First-principles data

| Formula | Symmetry | System | Functional | Remark | Result |
|---|---|---|---|---|---|
| Pbcn-phase HfO2 with Ti substituting 6.25% of the cations | - | polar-phase (001) in-plane lattice, ε_∥ = -2%, this phase in its lowest-energy epitaxial orientation, single quasirandom Hf30Ti2O64 supercell | LDA | not checked against measurements | ΔE relative to the polar Pca2_1 film 65.6 meV per formula unit |
| cubic TaC | Fm-3m | solute Al atoms, chemical potentials bounded by the elemental phases or spontaneous vacancy formation, competing compounds not considered | PBEsol on r²SCAN geometries | not checked against measurements | activation energy for interstitial diffusion at equilibrium under Ta-rich conditions, referenced to the most stable site 9.92 eV; activation energy for interstitial diffusion at equilibrium under C-rich conditions, referenced to the most stable site 10.35 eV |
| Si3Ge (P-4m2) with As on 1.56% of the Ge sites (1.9×10²⁰ cm⁻³) | - | ordered alloy, periodic array of neutral dopants, at the undoped r2SCAN lattice, no spin-orbit coupling | LAK on r²SCAN geometries | not checked against measurements | change in VBM energy due to doping, with the host atom cores as reference -0.011 eV; fraction of spectral weight preserved at the valence band edge 99 %; As contribution to the valence band maximum 0.2 %; energy shift of the bottom of the conduction band on doping, with the cores of the host atoms lined up -0.046 eV; spectral weight retained by the conduction band edge 96 %; As-projected weight of the conduction-band edge 2.6 % |
| cyclo[CH(SiI2)CHCHCHCH]* → Cp* + SiI2* (* = adsorbed) on Si-terminated tetragonal MoSi2(112) | - | - | harmonic transition-state theory on rev-vdW-DF2 | this method missed its lab check on barriers; the surface itself rearranges; a pose with a barely broken bond is lower | base-10 logarithm of the per-site reverse rate constant in s⁻¹ at 300 °C and unit coverages 8.5 |
| scission of surface-bound CHC into surface-bound CH and a carbon adatom on Ir(111) | - | - | RPBE//rev-vdW-DF2 | not checked against measurements | reaction energy E_rxn, non-interacting separate adsorbates -0.65 eV |
| 4H-SiC | P63mc | Pd substitutional on Si, Si_h site, net magnetic moment 3 μB when the charge is -1 and 2 μB when it is -2 | HSE06 | such energies were too low in their lab check | vertical emission energy for radiative electron capture at charge state -1 0.33 eV; vertical photoionisation energy for electron release from charge state -2 0.86 eV; vertical PL energy, valence band hole captured by the defect at q = -2 2.28 eV; vertical optical ionization energy, hole to the valence band, initial charge state -1 2.81 eV |
| monoclinic HfO2 | P21/c | Te on O's site, in its lowest form at each charge | DD-r²SCAN | the supercell may bias an open shell's anisotropy; not checked against measurements | lowest eigenvalue of the elastic dipole tensor in charge state -1, with the Fermi level at the VBM (positive for lattice expansion) 11.6 eV; middle of the three eigenvalues of the elastic dipole P, charge state q = -1, Fermi level pinned at the VBM, P > 0 for expansion 22.2 eV; largest elastic dipole eigenvalue at charge -1, Fermi energy at the valence-band maximum (positive if the lattice expands) 41.1 eV |
| surface reaction SiClN(CH3)2_ads → N(CH3)2_ads + SiCl_ads at the Co/Si-terminated (100) surface of CoSi | - | - | harmonic transition-state theory on optB88-vdW//rev-vdW-DF2 | the same calculation in rev-vdW-DF2 missed its lab check on barriers | 200 °C forward rate constant, log10(k/s⁻¹) 5.1; 300 °C forward rate constant, log10(k/s⁻¹) 6.5; 400 °C forward rate constant, log10(k/s⁻¹) 7.6; base-10 logarithm of the per-site reverse rate constant in s⁻¹ at 300 °C and unit coverages 7.2 |
| Mg/Si co-substituted wurtzite GaN with cation-site fractions of 8.33% Mg and 8.33% Si | - | (0001) film, -2% biaxial strain, one Ga40Mg4Si4N48 SQS, single-domain | PBEsol | not checked against measurements | elastic stiffness C11 365 GPa; elastic stiffness C12 154 GPa; elastic stiffness C13 101 GPa; elastic stiffness C33 401 GPa; elastic stiffness C44 84 GPa |
| gas-phase reaction W(iBu)F5 → WF5 + iBu | - | - | a collision-limit estimate on ωB97M-V//PBE0-D3(BJ) | not checked against measurements | upper bound on log10(k∞/s⁻¹) at 200 °C 0.7; upper bound on log10(k∞/s⁻¹) at 300 °C 4.2; upper bound on log10(k∞/s⁻¹) at 400 °C 6.7 |
| [Ru(C3H2O4)(OH)(H2O)3] in water | - | octahedral, doublet, ligand bound by 2 carboxyl O; ligand, in any protonation state: malonate | B3LYP-D4/C-PCM with no outer waters | - | min. Ru–O bond length (ligand carboxyl O) 1.996 Å; longest Ru–O coordination bond length to a carboxyl donor atom 2.043 Å; bond distance between ruthenium and the hydroxyl oxygen 1.928 Å; length of the shortest Ru–OH₂ bond 2.112 Å; max. ruthenium–water bond length r(Ru–O_w) 2.143 Å |
| amorphous TiO2 with 4.1 OH/nm² | - | reaction O-H* + HfI4 → O-HfI3* + HI, slab cell with a surface area of 1.46 nm² | HSE06-D3(BJ)//r²SCAN+rVV10 | r2SCAN+rVV10 missed its lab check on barriers; one patch of a glass that a learned potential made | transition-state energy relative to the adsorbed state 0.70 eV; saddle-point energy relative to the isolated reactants -2.07 eV |
| the reaction BC* → B* + C* on Mo(110) | - | - | rev-vdW-DF2 | not checked against measurements | reaction energy E_rxn, non-interacting separate adsorbates 0.44 eV |
| dissociation of H from adsorbed SiHOC(CH3)(CHC(CH3)(O)), leaving SiOC(CH3)(CHC(CH3)(O))* with H* also adsorbed, on the Si-terminated (111) facet of NiSi2 | - | - | r²SCAN+rVV10//rev-vdW-DF2 | the same calculation in rev-vdW-DF2 missed its lab check | activation energy from the adsorbed reactant 0.84 eV |
| amorphous In-Ga-Zn oxide (In:Ga:Zn = 1:3:6) | - | O atom (bonded to 1 Ga and 2 Zn; 3.85 Å from the defect) at an O vacancy (charge +2; the missing O was bonded to 1 In and 3 Zn; nearest metals Zn at 2.2 Å, In at 2.4 Å, Zn at 2.8 Å, Ga at 3.0 Å and Zn at 3.0 Å) | HSE06 on r²SCAN geometries | such values missed their lab check; a learned potential made the glass | electric quadrupole coupling constant C_Q of the O-17 nucleus 5.47 MHz |
| *CH3O → *CH3 + *O on the N/Ti-terminated TiN(100) facet | - | - | r²SCAN+rVV10//rev-vdW-DF2 | the same calculation in rev-vdW-DF2 missed its lab check; a structure isn't fully relaxed | activation energy from the adsorbed reactant 2.01 eV |
| Ti vacancy in a stack of amorphous HfO2 between Ti3AlC(001) electrodes | - | in the outermost electrode layer at interface 1, site coordinated by 4 Al, 1 C and 1 O, areal density 7.2×10¹³ cm⁻² | LAK | one site in one model; includes a wider rearrangement of the stack; far spins add noise; not checked against measurements | formation energy at the electrode's Fermi level (against hcp Ti) 2.60 eV |
| Si36N22C28H54 model of a-SiCN:H at 39 at% H | - | reaction Si-C + HCl → Si-Cl + H-C of one molecule with one Si-C bond, at one 1.91 Å bond picked as typical, with the attacked Si bonded to 1 N and 3 C, and the leaving C to 4 Si at angles of 99°, 102° and 108° to the bond, in the product | r²SCAN+rVV10 | the glass is a bond-switching model; the molecule splits at another bond first | Bader charge on the attacked Si atom 2.84 e; q_Bader(leaving C) -2.09 e; Bader charge of the molecule-derived Cl -0.77 e; AIM charge on the hydrogen atom being transferred 0.01 e |
| oxygen vacancy near the Al2O3/GaN(0001) interface | - | 1.1 Å into amorphous Al2O3 from interface 2 (N face, (000-1), of GaN), site bonded to 3 Al, E_F at the GaN VBM, relative to O2 molecules | HISS | one site in one model; a nearby site is lower; a lower state of another sort isn't counted; a lower structure may be missing; not checked against measurements | formation energy of the defect with charge q = +2 2.88 eV |
| clean NiSi(010) (Pnma setting, b the shortest axis) | - | O atom (bonded to N, and to Si of the surface) of intact adsorbed Co(CO)3(NO), coverage 0.89 × 10¹⁴ cm⁻² | RPBE ΔSCF on r²SCAN+rVV10 geometries | its lab check passed, but had no case like this; the thin slab distorts; the surface is metastable, as it has a lower form; partly dissociated, with a bond stretched by over 18%; a bond of the surface opens | binding energy E_b of the oxygen 1s level with respect to the Fermi energy after calibration to one experimental line 531.08 eV |
| an antiparallel bilayer of PtSe2 sliding from AbC AcB to AbC BaC stacking | - | at +4% biaxial strain, sites lettered from the bottom, anions in capitals | rev-vdW-DF2 | the same calculation in r2SCAN+rVV10 missed its lab check; sensitive to the choice of valence shells | FK-model width of a shear domain boundary 2.73 nm |
| single gas-phase pair of neutral Cl and Ru atoms | - | head-on approach along the lowest potential curve found, at the stated c.m. energy | scalar-relativistic Hartree-Fock | not checked against measurements | closest-approach distance at 1000 eV 0.554 Å; closest-approach distance at 3000 eV 0.3794 Å |
| single Al atom on bicrystalline freestanding monolayer h-BN, 21.8° tilt boundary, 5-7 ring structure with B-B bonds | - | landing site when arriving from above | r²SCAN+rVV10 | - | Bader charge on the Al atom 0.69 e; μ_Al (Hirshfeld) 0.30 μ_B; net spin magnetization 1 μ_B; shortest Al–N distance d_min 2.38 Å; shortest Al–B distance d_min 2.43 Å |
| electron-impact cracking of SO2H2 gas to S(O)H2⁺ + O + 2e⁻ | - | - | ωB97M-V//ωB97X-D3(BJ) | not checked against measurements | thermodynamic threshold energy at 0 K 14.27 eV |